{"formula": "wurtzite gallium mononitride", "case": "interstitial fluorine atom paired with an aluminum-for-gallium substitution, charge +1, Cs symmetry", "xc": "HSE06 at r2SCAN's lattice", "F–N bond length at the defect [angstrom]": 1.476, "Al–F bond length at the defect [angstrom]": 1.815}